{"compound": "bond-switching model of amorphous SiO₂ at normal density", "system": "reaction Si-O + NH3 → Si-NH2 + H-O of one molecule with one Si-O bond, attack on Si bonded to 4 O, cleaving one 1.64 Å bond to O that bridges 2 Si at 143°, site chosen for low product energy", "method": "r2SCAN+rVV10", "remark": "the glass is a bond-switching model; rough, as the saddle's unstable mode wasn't resolved", "zero-point energy correction to the transition-state energy relative to the free gas and the empty glass [eV]": 0.09}
{"compound": "Si₄O₅N₂ in the amorphous state", "system": "reaction Si-N + HF → Si-F + H-N of one molecule with one Si-N bond, single representative site, d(Si–N) = 1.73 Å, attacked Si coordination: 2 O + 2 N, leaving N coordination: 3 Si, ∠Si–N–Si = 131° and 131° to the breaking bond", "method": "r2SCAN+rVV10", "remark": "a learned potential made the glass; the highest of 2 saddles; rough, as the saddle's unstable mode wasn't resolved; the attacked bond doesn't fully break; a higher saddle may lie on the way", "zero-point energy correction to the transition-state energy relative to the free gas and the empty glass [eV]": 0.08}
{"compound": "Cl-covered Si(110)", "system": "reaction SiH2(g) + Cl* → SiH2Cl* (insertion in a surface bond) at a surface Si atom, 1.25 nm² cell", "method": "r2SCAN+rVV10", "remark": "a structure isn't fully relaxed; includes the strain of a crowded layer", "zero-point energy correction to the transition-state energy relative to the separated reactants [eV]": 0.10, "ΔZPE_ads before reaction [eV]": 0.08, "zero-point energy correction to the reaction energy from the separated reactants to the product [eV]": 0.18}
{"compound": "SrTiO₃ in the amorphous state", "system": "reaction Ti-O + H2O → Ti-OH + H-O of one molecule with one Ti-O bond, at one 1.8 Å bond chosen for a low-energy saddle point, where the Ti under attack has 5 O neighbours and the leaving O has 1 Ti and 3 Sr, its other bonds lying at 100°, 100° and 106° to this one", "method": "r2SCAN+rVV10", "remark": "a learned potential made the glass; other bonds change too; rough, as the saddle's unstable mode wasn't resolved; the attacked bond doesn't fully break; a higher saddle may lie on the way", "zero-point energy correction to the transition-state energy relative to the free gas and the empty glass [eV]": 0.09}
{"compound": "Cl-terminated Ge(111) with one Cl per top-layer Ge atom", "system": "etch step (*Ge)3GeCl + Cl(g) → (*Ge)2GeCl2 + *Ge• (Cl• breaking the Ge-Ge back bond), lateral cell area of 1.25 nm²", "method": "r2SCAN+rVV10", "remark": "its electronic state is in doubt; the saddle may be that of another motion; without the halogen atom's spin-orbit coupling", "zero-point energy correction to the transition-state energy, relative to the separated reactants [eV]": -0.02}
{"compound": "OSG (SiCOH) with two methyl groups per three Si atoms (modeled as Si₂₇C₁₈O₄₅H₅₄)", "system": "reaction Si-O + HCl → Si-Cl + H-O of one molecule with one Si-O bond, for one representative 1.62 Å Si–O bond, attacked Si coordinated by 3 O and 1 C, leaving O by 2 Si, Si–O–Si angle 150°", "method": "r2SCAN+rVV10", "remark": "the glass is a bond-switching model; rough, as the saddle's unstable mode wasn't resolved", "zero-point energy correction to the transition-state energy relative to the free gas and the empty glass [eV]": 0.13}
{"compound": "hydrogenated amorphous SiCN with 39 atomic percent hydrogen (simulated as Si₃₆N₂₂C₂₈H₅₄)", "system": "reaction Si-N + HF → Si-F + H-N of one molecule with one Si-N bond, one site chosen for a low-lying TS, bond length 1.76 Å, attacked Si neighbors: 1 H + 1 N + 2 C, leaving N neighbors: 3 Si, angles to the bond: 106°, 117°", "method": "r2SCAN+rVV10", "remark": "the glass is a bond-switching model; the highest of 2 saddles; rough, as the saddle's unstable mode wasn't resolved", "zero-point energy correction to the transition-state energy relative to the free gas and the empty glass [eV]": 0.06}
{"compound": "Si₄₀O₇₀ model of amorphous SiOₓ with x = 1.75", "system": "reaction Si-O + NH3 → Si-NH2 + H-O of one molecule with one Si-O bond, a 1.63 Å bond chosen as representative, in a 147° Si–O–Si bridge, with 3 O and 1 Si on the attacked Si and 2 Si on the leaving O", "method": "r2SCAN+rVV10", "remark": "the glass is a bond-switching model; the attacked bond doesn't fully break", "zero-point energy correction to the transition-state energy relative to the free gas and the empty glass [eV]": 0.01}
{"compound": "hydrogenated amorphous SiCN with 21 atomic percent hydrogen (simulated as Si₄₆N₃₂C₂₆H₂₈)", "system": "reaction Si-H + NH3 → Si-NH2 + H2 of one molecule with one Si-H bond, single site chosen for low TS energy, bond length: 1.49 Å, attacked Si coordination: 1 H + 3 C, leaving H coordination: 1 Si", "method": "r2SCAN+rVV10", "remark": "the glass is a bond-switching model; other bonds change too; this glass's gap and easiest reactions may be those of defects; the highest of 2 saddles", "zero-point energy correction to the transition-state energy relative to the free gas and the empty glass [eV]": 0.09}
{"compound": "β-Si₃N₄(0001) surface with 6.0 NH₂ groups and 6.0 NH groups per nm²", "system": "etch step (*N)2(*NH)Si(SH) + HF(g) + H2O(g) → (*N)2(*NH)SiF + H2O(g) + H2S(g) (HF replacing SH, with H2O as the proton's relay), periodic slab with a lateral area of 1.50 nm²", "method": "r2SCAN+rVV10", "ZPE correction to the transition-state energy relative to the separated reactants [eV]": 0.15, "ZPE contribution to the overall reaction energy (reactants and products both separated) [eV]": -0.03}
{"compound": "bare Ru(0001)", "system": "reaction C5H14NSi* + H2O → SiMe3(NMe2) + OH* at a full inhibitor layer of (dimethylamino)trimethylsilane (bound by SiMe3(NMe2) → SiC5H14N* + ½ H2; 1.9 per nm²), 1.57 nm² cell", "method": "r2SCAN+rVV10", "zero-point energy correction to the transition-state energy relative to the separated reactants [eV]": -0.07}
{"compound": "amorphous Al3O3N", "system": "reaction Al-O + H2O → Al-OH + H-O of one molecule with one Al-O bond, at one 1.79 Å bond picked as typical, with the attacked Al bonded to 2 O and 2 N, and the leaving O to 3 Al at angles of 89° and 131° to the bond", "method": "r2SCAN+rVV10", "remark": "a learned potential made the glass; rough, as the saddle's unstable mode wasn't resolved; the attacked bond doesn't fully break", "zero-point energy correction to the transition-state energy relative to the free gas and the empty glass [eV]": 0.10}
{"compound": "clean Si0.75Ge0.25(001)-2×1, strained to the lattice of Si (−1.0%)", "system": "reaction PH3(g) → PH2* + H* (dissociative adsorption) at the two atoms of one dimer (bare Ge and bare Ge), 2.36 nm² cell", "method": "r2SCAN+rVV10", "remark": "one random arrangement of the alloy", "zero-point energy correction to the transition-state energy relative to the separated reactants [eV]": -0.02, "zero-point energy correction to the reaction energy from the separated reactants to the product [eV]": 0.04}
{"compound": "HfSiO₄ in the amorphous state", "system": "reaction Hf-O + H2 → Hf-H + H-O of one molecule with one Hf-O bond, local geometry of one site picked for low-energy transition and final states: 1.94 Å bond from the attacked Hf (7 O ligands) to the leaving O (bound to 2 Hf, 122° apart)", "method": "r2SCAN+rVV10", "remark": "a learned potential made the glass; other bonds change too; the attacked bond doesn't fully break", "zero-point energy correction to the transition-state energy relative to the free gas and the empty glass [eV]": 0.13, "ΔZPE of reaction (vs. free molecule + bare glass) [eV]": 0.25}
{"compound": "amorphous silicon oxycarbide with 9% C and no H (modelled as Si42C10O64)", "system": "reaction Si-C + H2 → Si-H + H-C of one molecule with one Si-C bond, at one 1.89 Å bond picked as typical, with the attacked Si bonded to 3 O and 1 C, and the leaving C to 4 Si at angles of 107°, 114° and 117° to the bond", "method": "r2SCAN+rVV10", "remark": "the glass is a bond-switching model; other bonds change too", "zero-point energy correction to the transition-state energy relative to the free gas and the empty glass [eV]": 0.13}
{"compound": "GeO₂ in the amorphous state", "system": "reaction Ge-O + H2 → Ge-H + H-O of one molecule with one Ge-O bond, local geometry of one site picked for low-energy transition and final states: 1.77 Å bond from the attacked Ge (4 O ligands) to the leaving O (bound to 2 Ge, 114° apart)", "method": "r2SCAN+rVV10", "remark": "a learned potential made the glass; reducing the cations instead may be far more favourable", "zero-point energy correction to the transition-state energy relative to the free gas and the empty glass [eV]": 0.11, "ΔZPE of reaction (vs. free molecule + bare glass) [eV]": 0.25}
{"compound": "Si₂N₂O in the amorphous state", "system": "reaction Si-N + NH3 → Si-NH2 + H-N of one molecule with one Si-N bond, single representative site, d(Si–N) = 1.69 Å, attacked Si coordination: 1 O + 3 N, leaving N coordination: 3 Si, ∠Si–N–Si = 90° and 156° to the breaking bond", "method": "r2SCAN+rVV10", "remark": "a learned potential made the glass; rough, as the saddle's unstable mode wasn't resolved; the attacked bond doesn't fully break; a higher saddle may lie on the way", "zero-point energy correction to the transition-state energy relative to the free gas and the empty glass [eV]": 0.05}
{"compound": "clean (101̄0) surface of Al₀.₂₅Ga₀.₇₅N", "system": "reaction NH3(g) → NH2* + H* (dissociative adsorption; NH2 goes to the Ga atom and H to the N atom) at two bonded surface atoms (bare Ga and bare N), 1.29 nm² slab cell", "method": "r2SCAN+rVV10", "remark": "one random arrangement of the alloy", "zero-point energy correction to the transition-state energy relative to the separated reactants [eV]": -0.03, "zero-point energy correction to the reaction energy from the separated reactants to the product [eV]": 0.08}
{"compound": "organosilicate glass (SiCOH) with one methyl group to three Si (modelled as Si30C10O55H30)", "system": "reaction Si-CH3 + H2 → Si-H + CH4 of one molecule with one Si-CH3 bond, at one 1.83 Å bond picked for a low product, with the attacked Si bonded to 3 O and 1 C, and the leaving C to 3 H and 1 Si at angles of 110°, 111° and 112° to the bond", "method": "r2SCAN+rVV10", "remark": "the glass is a bond-switching model; other bonds change too", "zero-point energy correction to the transition-state energy relative to the free gas and the empty glass [eV]": 0.13}
{"compound": "amorphous SiOCN network in which 11% of the atoms are hydrogen (simulation cell Si₄₀O₄₀N₁₈C₁₀H₁₄)", "system": "reaction Si-N + H2O → Si-OH + H-N of one molecule with one Si-N bond, one site chosen for a low-lying TS, bond length 1.73 Å, attacked Si neighbors: 2 O + 1 N + 1 C, leaving N neighbors: 3 Si, angles to the bond: 107°, 135°", "method": "r2SCAN+rVV10", "remark": "the glass is a bond-switching model; rough, as the saddle's unstable mode wasn't resolved; the attacked bond doesn't fully break", "zero-point energy correction to the transition-state energy relative to the free gas and the empty glass [eV]": 0.12}
{"compound": "borophosphosilicate glass with three B and two P to 14 Si (modelled as Si28B6P4O75)", "system": "reaction P-O + NH3 → P-NH2 + H-O of one molecule with one P-O bond, at one 1.56 Å bond picked as typical, with the attacked P bonded to 4 O, and the leaving O to 1 P and 1 Si at an angle of 151° to the bond", "method": "r2SCAN+rVV10", "remark": "the glass is a bond-switching model; the highest of 2 saddles; the H passes by way of another atom; a higher saddle may lie on the way", "zero-point energy correction to the transition-state energy relative to the free gas and the empty glass [eV]": 0.00}